DFT results

CrSi (space group P21/c)
functional: DFT-LDA
calculated bandgap: 0.00 eV
measured: CrSi (P213): band gap = 0 eV (metallic, no gap)

CoNiSi (space group P63/mmc), at the lattice parameters of CoPdSi
functional: revTPSS
calculated bandgap: 0.00 eV

Cu (space group Im-3m)
functional: GGA-PBEsol
calculated bandgap: 0.00 eV
measured: Cu (phase not stated): band gap = 0 eV (a metal, no gap)

Y2CoNi4Si3 (space group P-4m2)
functional: r²SCAN
calculated bandgap: 0.00 eV